DFT results

potassium sulfide [Fm-3m], (111) slab, t_film = 12.9 Å
functional: HSEsol
electron affinity: 1.01 eV

Al2BN3 [Cmc2_1], (100) slab, t_film = 8.9 Å
functional: r2SCAN+D4
electron affinity: 1.78 eV

InGaAlP3 [Cm], (010) slab, t_film = 5.9 Å
functional: HSE06@PBE
electron affinity: 4.62 eV

cesium tin(IV) iodide double perovskite, (111) slab, t_film = 20.9 Å
functional: PBE0@PBE
electron affinity: 4.96 eV

Ga2AlSb3 [P3m1], (11-20) surface, 4.4 Å film
functional: PBEsol
electron affinity: 3.68 eV

CaCdBr4, sheet
functional: LDA
electron affinity: 4.52 eV

wurtzite CdTe [P63mc], (10-10) surface, 7.9 Å film
functional: PBEsol
electron affinity: 3.67 eV
experiment: CdTe (cubic, F-43m): electron affinity = 4.28 eV

B3AlN4 [P3m1], (11-20) surface, 4.0 Å film
functional: HSE06@PBE
electron affinity: 3.12 eV

GaAl2N3 [P3m1], (11-20) surface, 6.2 Å film
functional: PBE+D3
electron affinity: 3.49 eV

ordered Cd0.5Zn0.5Te [P3m1], (11-20) slab, t_film = 9.0 Å
functional: HSE06@PBE
electron affinity: 3.43 eV

rhombohedral bismuth selenide, nanosheet, 2-layer slab
functional: PBE+D3(BJ)
electron affinity: 5.07 eV

WSiC2 [P3m1], (11-20) slab, t_film = 4.6 Å
functional: r2SCAN+rVV10
electron affinity: 4.60 eV

Rh2O3(II)-type indium oxide, (010) slab, t_film = 11.2 Å
functional: PBEsol
electron affinity: 6.14 eV
experiment: In2O3 (Ia-3): electron affinity = 4.5 eV

In2GaSbAs2 [P3m1], (11-20) slab, t_film = 6.6 Å
functional: LDA
electron affinity: 4.70 eV

AlP, (110) film, about 12 Å thick
functional: r2SCAN
electron affinity: 4.47 eV

Sb2SSeTe [P21/m], (010) surface, 4.1 Å film
functional: rVV10
electron affinity: 3.71 eV